Computed values

TaAl3 in I4/mmm, D0₂₂ structure, (001)[010] shear at a constant hydrostatic pressure of 8 GPa, other stresses relaxed, stress and strain measured from the pressurized state / r²SCAN / enthalpy change on shearing to 1.4% strain at constant pressure: 1.2 meV atom⁻¹ / enthalpy change on shearing to 3.5% strain at constant pressure: 7.8 meV atom⁻¹ / enthalpy change on shearing to 7% strain at constant pressure: 30.6 meV atom⁻¹ / enthalpy change on shearing to 10.5% strain at constant pressure: 67.3 meV atom⁻¹ / enthalpy change on shearing to 14% strain at constant pressure: 116.1 meV atom⁻¹ / enthalpy change on shearing to 17.5% strain at constant pressure: 174.2 meV atom⁻¹
PtAl2 in Fm-3m, fluorite-type structure, under a constant hydrostatic pressure of 4 GPa, in tension along [100], other stresses relaxed, stress and strain counted from the hydrostatic state / r²SCAN (remark: past the first instability in r2SCAN) / enthalpy change ΔH at a tensile strain of 10%: 43.9 meV atom⁻¹ / enthalpy change ΔH at a tensile strain of 12.5%: 65.8 meV atom⁻¹ / enthalpy change ΔH at a tensile strain of 15%: 91.9 meV atom⁻¹ / enthalpy change ΔH at a tensile strain of 17.5%: 122.4 meV atom⁻¹ / enthalpy change ΔH at a tensile strain of 20%: 157.3 meV atom⁻¹ / enthalpy change ΔH at a tensile strain of 22.5%: 197.4 meV atom⁻¹
Ru in Fm-3m, uniaxial tension along [100] superimposed on a constant hydrostatic pressure of 8 GPa, other stress components relaxed, stress and strain relative to the hydrostatic state / r²SCAN / enthalpy change ΔH at a tensile strain of 1%: 1.4 meV atom⁻¹ / enthalpy change ΔH at a tensile strain of 2.5%: 8.9 meV atom⁻¹ / enthalpy change ΔH at a tensile strain of 5%: 35.2 meV atom⁻¹ / enthalpy change ΔH at a tensile strain of 7.5%: 79.2 meV atom⁻¹
ZnO in P63mc, B4 structure, stretched in the [2-1-10] direction, other stresses relaxed to a constant 2 GPa hydrostatic tension, stress and strain as increments from the hydrostatic state / r²SCAN / enthalpy change ΔH at a tensile strain of 1%: 0.5 meV atom⁻¹ / enthalpy change ΔH at a tensile strain of 2.5%: 2.9 meV atom⁻¹ / enthalpy change ΔH at a tensile strain of 5%: 11.1 meV atom⁻¹ / enthalpy change ΔH at a tensile strain of 7.5%: 24.3 meV atom⁻¹ / enthalpy change ΔH at a tensile strain of 10%: 41.9 meV atom⁻¹ / enthalpy change ΔH at a tensile strain of 12.5%: 63.3 meV atom⁻¹